Calculated properties

[PBEsol on HSE06 geometries] β-Ga2O3, Mn at the Ga position, charge +1, spin 3/2, on the Ga site with 6 O at a mean 2.00 Å, about Cs symmetry, nucleus: Ga with 4 O at 1.82 to 1.89 Å, 3.31 Å from the atom with the most spin (remark: the isotropic part lacks core polarization): Fermi contact term for ⁶⁹Ga = 8.75 MHz, axial hyperfine coupling constant b of ⁶⁹Ga (with A∥ = a + 2b) = 0.95 MHz
[PBEsol on HSE06 geometries] zinc-blende GaAs, interstitial C, charge +1, spin 1/2, about C2v symmetry, nucleus: Ga with 4 As at 2.44 to 2.45 Å, 7.33 Å from the atom with the most spin, mean of 4 alike (remark: the isotropic part lacks core polarization): Fermi contact term for ⁶⁹Ga = 10.5 MHz, axial hyperfine coupling constant b of ⁶⁹Ga (with A∥ = a + 2b) = 0.90 MHz
[DD-PBE0 on HSE06 geometries] wurtzite GaN, complex formed by interstitial F and a Ga-site vacancy, charge +1, spin 3/2, about C3v symmetry, nucleus: Ga with 4 N at 1.94 to 1.95 Å, 3.46 Å from the atom with the most spin, mean of 3 alike (remark: a state with opposed spins is lower; the ground state is unsure; the isotropic part lacks core polarization): Fermi contact term for ⁶⁹Ga = -2.46 MHz, axial hyperfine coupling constant b of ⁶⁹Ga (with A∥ = a + 2b) = 0.22 MHz
[r²SCAN on HSE06 geometries] InGaZnO4 (P2/m), complex formed by a Zn-site vacancy and Hf at the In position, Ga and Zn ordered in rows, charge 0, spin 1/2, on the In site with 6 O at a mean 2.19 Å, about C1 symmetry, nucleus: Ga with 5 O at 1.87 to 2.18 Å, 1.89 Å from the atom with the most spin (remark: this charge is never the stable one; the isotropic part lacks core polarization; in a test radical the isotropic part was over 25% off the all-electron value): Fermi contact term for ⁶⁹Ga = -99.0 MHz, axial hyperfine coupling constant b of ⁶⁹Ga (with A∥ = a + 2b) = -1.22 MHz